Simulation summary

| compound | symmetry | case | method | remark | result |
|---|---|---|---|---|---|
| Nb₅Ba₂O₉ | #123 | r2SCAN structure | r2SCAN+SOC | - | Sharvin conductance per unit area through the (001) plane 0.0723 ×10¹⁵ S/m²; Sharvin conductance per unit area through the (100) plane 0.316 ×10¹⁵ S/m²; Sharvin conductance per unit area through the (110) plane 0.291 ×10¹⁵ S/m²; Sharvin conductance per unit area through the (101) plane 0.299 ×10¹⁵ S/m²; Sharvin conductance per unit area through the (111) plane 0.284 ×10¹⁵ S/m² |
| SF6 adsorbed on bare CoSi2(111), ending in a Si-Co-Si trilayer | - | coverage 0.91 per nm², reacted: split into SF3 (on Co) and 3 × F (on Si), 3 S-F bonds opened | rev-vdW-DF2 | not checked against measurements; other products may be lower | energy change on reactive adsorption of the gas-phase molecule (negative if exothermic) -5.22 eV |
| surface reaction C₂H₄_ads → CH₂CH_ads + H_ads on single-crystal Pt(111) | - | - | harmonic transition-state theory on optB88-vdW//rev-vdW-DF2 | the same calculation in rev-vdW-DF2 missed its lab check on barriers | log10 of the forward rate coefficient in s⁻¹ at 200 °C 5.1; log10 of the forward rate coefficient in s⁻¹ at 300 °C 6.4; log10 of the forward rate coefficient in s⁻¹ at 400 °C 7.4; base-10 logarithm of the per-site reverse rate constant in s⁻¹ at 300 °C and unit coverages 6.9; log10 of the reactive sticking coefficient at 300 °C 0.0 |
| amorphous In-Ga-Zn oxide (In:Ga:Zn = 2:2:1) | - | 11 O atoms (those within 4 Å of the defect) at interstitial H (charge -1; as H on metal; nearest metals Ga at 1.6 Å, In at 2.5 Å, Zn at 3.3 Å, Zn at 3.3 Å and In at 3.3 Å) | DFT (r2SCAN) | not checked against measurements; a learned potential made the glass; usually not the lowest form at this charge; without the cell's charged background, about 0.2 eV higher per unit of positive charge | initial-state ⟨EB(defect) − EB(no defect)⟩ for the O 1s level of the same atoms -0.10 eV |
| zinc oxide | - | Zr_Zn, charge +2, no free-carrier scattering, 1e20 defects/cm³, averaged over directions | PBEsol (partly with r2SCAN force constants) + T-matrix and Boltzmann transport | the same calculation in r2SCAN missed its lab check on dopants that give free carriers; the change in the bonds probably reaches beyond the atoms calculated | κ_lat at room temperature with the defects modeled as pure mass disorder 44.1 W/(m·K) |
| gas-phase abstraction Ru(CH2CHCHCH2)(PhEt) + CH3 → Ru(cyclo[C(CHCH3)CHCHCHCHCH])(CH2CHCHCH2) + CH4 | - | PhEt: ethylbenzene | transition-state theory with Eckart tunneling on r2SCAN-D4//ωB97X-D3(BJ) | not checked against measurements | log10 rate constant (cm3 molecule-1 s-1, 100 °C, high-P limit) -16.1; log10 rate constant (cm3 molecule-1 s-1, 200 °C, high-P limit) -15.6; log10 rate constant (cm3 molecule-1 s-1, 300 °C, high-P limit) -15.1; log10 rate constant (cm3 molecule-1 s-1, 400 °C, high-P limit) -14.8 |
| copper | #225 | Si_Cu–P_Cu defect pair, 108-site supercell, 2.89 Å apart, on lattice sites 2.53 Å apart, sharing 4 host neighbours | DFT (r2SCAN) | - | V_rel(pair) − ΣV_rel(isolated defects) 0.9 Å3; maximum displacement d_max of the host atoms 0.06 Å; Bader charge on Si 0.14 e; minimum Si-Cu distance 2.42 Å; off-centre shift of silicon relative to its lattice site 0.16 Å; Bader charge on P -0.56 e |
| gas-phase dissociation BMeBr⁻ → BBr + CH3⁻ | - | - | ωB97M-V//ωB97X-D3(BJ) | not checked against measurements | 0 K dissociation energy 3.62 eV |